Calculated properties

At the GGA-PBEsol level, the point defect Na(Ca) (next to 3 Ag, 6 P and 3 Zn) in Ca3Ag2Zn2P4 [#164] (1 of 9 replaced) shows an energy of substitution of 1.53 eV.

At the PET-OMat-S (machine-learned potential) level, Mn substituting for Mg in MgLa2N2 [I4/mmm] (1 in 5) shows an energy of substitution of 0.24 eV.

At the GGA-PBEsol level, the point defect In(Zn) (site 1 of 3) in La2Au3Zn4Ga [#115] (1 of 16 replaced) shows an energy of substitution of -0.09 eV.

At the GGA-PBEsol level, the point defect I(Te) in Sb3Te2 [#166] (1 of 26 replaced) shows an energy of substitution of -0.57 eV.

According to HSE06 hybrid DFT, the point defect Zn(Al) in Zr2V3Al [#166] (1 of 4 replaced) (remark: doubtful: the cell isn't fully relaxed) has an energy of substitution of 0.64 eV.

At the optPBE-vdW level, the point defect I(S) in CuHfNS [#166] (1 of 8 replaced) shows an energy of substitution of 1.84 eV.

At the GGA-PBEsol level, Cl substituting for F (next to 1 V) in Cs2VF4 [I4/mmm] (1 in 20) (remark: not the ground state) shows an energy of substitution of 2.02 eV.

At the HSE06 hybrid DFT level, Ge substituting for Si in Al2SiSe [I-42d] (1 in 8) shows an energy of substitution of -0.23 eV.

According to HSE06 hybrid DFT, the point defect Ta(Ti) (site 1 of 7) in Ti13Nb3 [#38] (1 of 26 replaced) has an energy of substitution of 0.07 eV.

At the PBEsol+D3(BJ) level, the point defect Zn(Al) (site 2 of 2) in HgAl2S4 [#82] (1 of 16 replaced) (remark: doubtful: it includes the strain energy of another functional's geometry) shows an energy of substitution of 2.81 eV.

According to r2SCAN+SOC, Zr substituting for La in CaLaPd5P2 [P4/mmm] (1 in 4) (remark: doubtful: it includes the strain energy of another functional's geometry) has an energy of substitution of 1.91 eV.

According to HSE06 hybrid DFT, Ni substituting for Zr in ZrS3 [P21/m] (1 in 8) (remark: doubtful: it includes the strain energy of another functional's geometry) has an energy of substitution of 6.16 eV.

At the PET-OMAD-S (machine-learned potential) level, the point defect N(C) in Hf4AuC2S [#187] (1 of 8 replaced) shows an energy of substitution of -1.58 eV.

According to r2SCAN meta-GGA, Zr substituting for Sc in MgScNiCu [F-43m] (1 in 8) has an energy of substitution of 0.05 eV.

According to r2SCAN meta-GGA, the point defect Ni(Cr) (site 1 of 2) in ScVCr2O6 [#146] (1 of 8 replaced) (remark: doubtful) has an energy of substitution of 2.65 eV.

At the vdW-DF2 level, the point defect Cd(Ga) in BaPd3Ga2 [#191] (1 of 12 replaced) (remark: doubtful: it includes the strain energy of another functional's geometry) shows an energy of substitution of 0.09 eV.

At the r2SCAN meta-GGA level, Ga substituting for Zn in La2PdZn [P21/m] (1 in 8) shows an energy of substitution of -0.57 eV.

At the r2SCAN+rVV10 level, the point defect Sc(Pt) in 1T-PtS2 [#164] (1 of 9 replaced) shows an energy of substitution of -2.82 eV.

At the PBEsol+D3 level, the point defect Si(O) (5-fold site) in Sr2PbO4-type Cd2SnO4 (1 of 16 replaced) (remark: doubtful: it includes the strain energy of another functional's geometry) shows an energy of substitution of 6.68 eV.

At the rSCAN level, the point defect O(N) in RaHN [#107] (1 of 8 replaced) (remark: doubtful: it includes the strain energy of another functional's geometry) shows an energy of substitution of -2.14 eV.

According to SevenNet-0 (machine-learned potential), the point defect Ni(Pt) (4-fold site) in Y2Pt3PdGe4 [#21] (1 of 9 replaced) has an energy of substitution of 0.53 eV.

At the BEEF-vdW level, Al substituting for Si in Ag4Si [Cc] (1 in 6) (remark: doubtful: it includes the strain energy of another functional's geometry) shows an energy of substitution of -0.12 eV.

At the HSE06 hybrid DFT level, the point defect Ge(Al) in Ag7Al [#123] (1 of 4 replaced) (remark: doubtful) shows an energy of substitution of 0.67 eV.

At the PET-MAD-S 1.6 (machine-learned potential) level, Zr substituting for Ti in TiPtSi [Pnma] (1 in 8) shows an energy of substitution of -0.38 eV.